Simulation summary

AM05 predicts that Zr2MnRh (Cmmm) (remark: doubtful: it includes the strain energy of another functional's geometry) has a formation energy of -0.46 eV atom⁻¹.